1. gallium monoselenide (GaSe), two-dimensional crystal, bilayer, 180° twist, Se on top of Se: r2SCAN+D4 ionization energy 5.87 eV
2. CdInAlS4 (cadmium indium aluminum sulfide), two-dimensional crystal, two monolayers in the same orientation, sulfur above sulfur: DFT-LDA (remark: doubtful) ionization energy 5.01 eV
3. SnSb2Te4, two-dimensional crystal, bilayer, 0° twist, Te over deeper-lying Te: DFT (PBE) ionization energy 4.66 eV
4. BiSbSe2Te, two-dimensional crystal, bilayer, 180° twist, Se on top of Se: DFT-LDA ionization energy 5.47 eV
5. Sb2SeTe2, sheet: HSE06@PBE (remark: doubtful) ionization energy 5.52 eV
6. ZrSeTe, sheet: DFT (PBE) (remark: doubtful) ionization energy 5.39 eV
7. bismuth sulphide (Bi2S3), two-dimensional crystal, 2L, θ = 180°, S atop Bi: PBEsol+D3(BJ) ionization energy 5.85 eV
8. MoTe2, sheet, two layers, turned 180°, Te over a hollow: optB86b-vdW ionization energy 5.07 eV
9. indium(II) selenide (InSe), two-dimensional crystal, 180°-twisted bilayer with Se in the hollow position: DFT-LDA ionization energy 5.72 eV
10. InGaS2 (indium gallium sulfide), two-dimensional crystal: SCAN (remark: doubtful) ionization energy 6.46 eV
11. plumbous iodide (PbI2), two-dimensional crystal, bilayer, 0° twist, I over deeper-lying I: r2SCAN+D3(BJ) ionization energy 6.59 eV
12. InGaSSe, two-dimensional crystal, 180°-twisted bilayer with Se in the hollow position: HSE06@PBE (remark: doubtful) ionization energy 6.28 eV